Cu1 Ga1 Ge1 (space group F4̄3m, cubic)
functional: DFT (PBEsol)
remark: without LO-TO splitting
highest-frequency Γ mode without LO–TO splitting: 190 cm^-1

Cs2AsF5 (space group I4mm)
functional: DFT (PBEsol)
remark: without LO-TO splitting
highest-frequency Γ mode without LO–TO splitting: 592 cm^-1